Calculated properties

With AM05, we obtain for MoAl5 (P6322) an average DOS within approximately ±0.4 eV of the Fermi level of 0.202 states/eV per atom.